r2SCAN+SOC predicts that TaPd6Zn [P4/mmm] (at 6 GPa) (remark: doubtful) has a DOS within ~0.2 eV of E_F of 0.357 states/eV per atom.